Calculated properties

rhodium thermal ALD on the Rh(111) surface by alternating RhCl3 and HCOOH pulses, doses: 10 Pa for 2 s then 100 Pa for 10 s, with 5 s purges by a mean-field microkinetic model on optB88-vdW//rev-vdW-DF2 (worse than guessing on published processes) (remark: this model missed its lab check; no growth of Rh; that may be false, as this functional puts deposition too far uphill) → net Rh GPC at 100 °C 0.00 atoms/nm²
RhF6/purge/SiH2I2/purge sequence for thermal RhSi ALD on MnP-structured RhSi(011) with Si termination (cell axes b < a < c), doses: 10 Pa for 2 s then 100 Pa for 10 s, with 5 s purges by a mean-field microkinetic model on r2SCAN+rVV10//rev-vdW-DF2 (worse than guessing on published processes) (remark: this model missed its lab check; some by-products' volatility is assumed; saturation is unsure, as dense layers rebuild the surface; no growth of RhSi, with solid RhF3 favoured; that may be false, as this functional puts deposition too far uphill) → net Rh GPC at 100 °C 0.00 atoms/nm², net Si GPC at 100 °C 0.00 atoms/nm², net Rh GPC at 200 °C 0.00 atoms/nm², net Si GPC at 200 °C 0.00 atoms/nm²